Computed values

We ran a thermal average over PBEsol's bands (fitted to HSE06's, with spin-orbit coupling) on LiNbTcBi (F-43m) (carriers: holes) and found that its hole conductivity effective mass (HSE06 bands) is 0.468 m_e.